DFT results

When HfO6Pb2Ti in No. 123 is calculated with DFT (PBEsol), the lowest optical-branch frequency at the BZ center (negative for an imaginary mode) is -204.7 cm-1.
We ran DFT (PBE) on CFeO2Sr in No. 123 (uniaxial strain ∥ [001]: +1.5%) and found that its volume per atom is 12 Å^3/atom.